{"formula": "HgZn₇S₆Se₂", "sg": "P3m1, trigonal", "xc": "DFT-HSE06", "computed bandgap [eV]": 2.04}
{"formula": "ZrNbGe₂Sb₂", "sg": "P4mm, tetragonal", "case": "ε_biax = -1% in the (001) plane", "xc": "rev-vdW-DF2", "computed bandgap [eV]": 0.00}
{"formula": "Y₂ScInN₄", "sg": "R3m, rhombohedral", "xc": "DFT-PBEsol", "computed bandgap [eV]": 0.78}
{"formula": "CdAl₂Se₃Te", "sg": "P1, triclinic", "xc": "DFT-HSE06", "computed bandgap [eV]": 2.70}
{"formula": "Ga₂AlNP₂", "sg": "Imm2, orthorhombic", "case": "at 2 gigapascals", "xc": "r2SCANh", "computed bandgap [eV]": 1.29}
{"formula": "HgIn₄As₄Te", "sg": "R3m, rhombohedral", "xc": "HISS", "computed bandgap [eV]": 0.40}
{"formula": "Mg₂Hg₂TeSe₃", "sg": "Cm, monoclinic", "xc": "TASK", "computed bandgap [eV]": 1.36}
{"formula": "YAgSi", "sg": "P6₃mc, hexagonal", "case": "cell parameters taken from YAgGe", "xc": "HSEsol", "computed bandgap [eV]": 0.00}